DFT results

| formula | symmetry | case | method | remark | result | lab value |
|---|---|---|---|---|---|---|
| defect chalcopyrite HgAl2Se4 | I-4 | +3% biaxial strain in the (110) plane, other dimensions held | MACE-MPA-0 (machine-learned potential) | - | E(ε) − E(0) 12.67 meV/atom; average of the two in-plane principal stresses (tension taken as positive) 2.361 GPa | - |
| AgF2 | - | sheet | HSEsol | doubtful: this k-mesh is coarse for a metal | electron work function 7.73 eV | - |
| Nb2Zr | I4/mmm, No. 139 | - | DFT-PBEsol | - | mean atomic volume 18.9 Å3/atom | - |
| AgGaMn6N2 | Fm-3m, No. 225 | - | DFT-r2SCAN | - | density of states within about 0.2 eV of the Fermi energy 0.585 states/eV per atom; spin polarization near the Fermi level -31.70 %; maximum local spin moment 3.058 μ_B | - |
| Sn2HfSr3O9 | Cmmm, No. 65 | - | DFT-PBEsol | - | m_e* 0.30 mₑ | - |
| Li2PtSb | F-43m | - | DFT-r2SCAN | - | ΔE_f -0.73 eV per atom | - |
| Sn4S3Se5 | Cm, No. 8 | -3% (010) biaxial strain | rev-vdW-DF2 | - | cell parameter a 24.18 angstrom; cell parameter along the b axis 3.862 angstrom; unit-cell edge length c 6.378 angstrom; D_calc 5.581 g/cm^3; mean NN distance 2.626 angstrom; minimum first-shell distance around S 2.573 angstrom | - |
| Pb3Ge3WO12 | R3, No. 146 | +2% (0001) biaxial strain | DFT-PBE | - | m_e* 2.30 mₑ | - |
| hexagonal BaVS3 | P63/mmc | - | DFT-PBE | - | density of states within about 0.2 eV of the Fermi energy 0.672 states/eV per atom; spin polarization near the Fermi level 80.95 %; maximum local spin moment 0.774 μ_B | - |
| MoWS4 | P-3m1 | - | rev-vdW-DF2 | - | D_calc 6.290 g/cm^3; mean NN distance 2.413 angstrom; cell parameter a 3.170 angstrom; unit-cell edge length c 24.76 angstrom; average nearest-neighbor distance at the 3-coordinate S site 2.413 angstrom | - |
| Ni8FeMn7 | Fmmm, No. 69 | ε_[100] = +0.5%, uniaxial | DFT-PBE | - | calculated band gap E_g 0.00 eV | - |
| Al3InN4 | P3m1, No. 156 | -0.5% (0001) biaxial strain | DFT-PBEsol | - | lowest Γ-point phonon frequency excluding acoustic modes (imaginary reported as negative) 93.63 cm-1; ε_∞ (isotropic average) 5.365 | - |
| Pd3Fe | Pm-3m | on the lattice of Ni3Fe | BLYP | - | magnetization M 0.99 Bohr magnetons per atom | unstrained Pd3Fe (Cu3Au type, Pm-3m): saturation moment per atom = 1 μB (approximate value) |
| MoSi2 | P6/mmm | - | DFT-PBEsol | - | DOS at the Fermi level 0.517 states/eV per atom; ΔE (vs. P6222 phase) 643.0 meV/atom | - |
| GeSiO4 | C2, No. 5 | +1.5% (001) biaxial strain | PBE+D3(BJ) | doubtful | orientationally averaged effective hole mass (harmonic average) 3.362 mₑ | - |
| SnTa2S6 | C2/m, No. 12 | - | rev-vdW-DF2 | - | ΔE_f -0.98 eV per atom | - |
| CdZnS2 | P63mc | -1% biaxial strain in the (10-10) plane | DFT (LDA) | - | mean atomic volume 21.2 Å3/atom | - |
| GaPbLi2 | P4/mmm, No. 123 | - | PBE+D3 | doubtful: the k-mesh, or the interpolation on it, may be too coarse | density of states within about 0.2 eV of the Fermi energy 0.291 states/eV per atom; average Fermi velocity 9.610 10⁵ m/s | - |
| PtCoNi2B2 | Fmm2 | on the lattice of FeCoNi2B2 | DFT (LDA) | - | density of states within about 0.2 eV of the Fermi energy 0.650 states/eV per atom; spin polarization near the Fermi level -0.56 %; maximum local spin moment 0.554 μ_B | - |
| Ni6FeV | Cmmm, No. 65 | - | SevenNet-0 (machine-learned potential) | - | ΔE_f -0.13 eV per atom | - |
| TiSi4C5 | Imm2, No. 44 | - | PET-MAD-S 1.6 (machine-learned potential) | without LO-TO splitting | highest optical phonon frequency at Γ 882 cm-1 | - |
| CdMgTe2 | I-42d, No. 122 | - | DFT-PBEsol | - | elastic tensor component C33 49.41 GPa; elastic tensor component C44 17.74 GPa | - |
| Sn5Si3 | Cm, No. 8 | - | DFT-r2SCAN | - | mean atomic volume 29.1 Å3/atom | - |
| MgZnO2 | R-3m | - | rigid-ion Morse (force field) | - | ΔE (vs. Pm phase) -95.69 meV/atom | - |
| zirconium(IV) silicate | Ima2, No. 46 | - | HSE06@PBE | - | calculated smallest direct gap 6.189 eV | - |
| Hf3TiW8 | R3m | +1.6% uniaxial strain along [0001] | PET-OMat-S (machine-learned potential) | - | E(ε) − E(0) 3.705 meV/atom; applied uniaxial stress (σ > 0 for tension) 4.129 GPa | - |
| Al2In3BN6 | P3m1, No. 156 | - | DFT-PBE | - | mean atomic volume 12.5 Å3/atom | - |
| ZrHf4Se9Te | P3m1, No. 156 | - | PBE+rVV10L | doubtful: it includes the strain energy of another functional's geometry | ΔE_f -1.27 eV per atom | - |
| titanium orthosilicate | P321, No. 150 | - | MACE-MPA-0 (machine-learned potential) | - | mean atomic volume 19.0 Å3/atom | - |
| HfZr2TiO8 | Cmm2 | -1.5% biaxial strain in the (001) plane | DFT-r2SCAN | - | mean atomic volume 11.9 Å3/atom | - |
| Al2MgCGe | P3m1, No. 156 | under an applied pressure of 3 GPa | TPSS | - | calculated band gap E_g 0.00 eV | - |
| Al4P3As | I-42m, No. 121 | - | DFT-PBEsol | - | mean atomic volume 21.0 Å3/atom | - |